Computed values

hexagonal cerium manganese gallium sulfide Ce3MnGaS7 (P63, No. 173), 600 K / r2SCAN meta-GGA / phonon frequency below which 50% of the heat is carried for a grain size of 100 nm: 37 cm⁻¹ / phonon frequency below which 90% of the heat is carried for a grain size of 100 nm: 99 cm⁻¹
cubic erbium gold antimonide Er3Au3Sb4 (I-43d, No. 220), 600 K / r2SCAN meta-GGA / phonon frequency below which 50% of the heat is carried for a grain size of 100 nm: 28 cm⁻¹ / phonon frequency below which 90% of the heat is carried for a grain size of 100 nm: 77 cm⁻¹